First-principles data

Compound  Symmetry  Method  Result
Ag1 Cu1 Mg1 Zr1  F-43m, No. 216  PET-OMAD-S (machine-learned potential)  shear modulus (Hill average) 36.24 GPa; Young's modulus (Hill average) 96.90 GPa; elastic constant C11 127.8 GPa; elastic constant C12 84.66 GPa; elastic constant C44 51.31 GPa; Poisson's ratio (Hill average) 0.337
In1 Mg1 O6 Si1 Y1  R3, No. 146  SevenNet-l3i5+D3(BJ) (machine-learned potential)  shear modulus (Hill average) 77.60 GPa; Young's modulus (Hill average) 197.8 GPa; highest zone-centre vibration of the computed cell 742.9 cm⁻¹; energy of mixing from MgY2SiO6 and MgIn2SiO6 in the R-3 structure 10.40 meV/atom; Poisson's ratio (Hill average) 0.275; longitudinal speed of sound in a polycrystal 6.671 km/s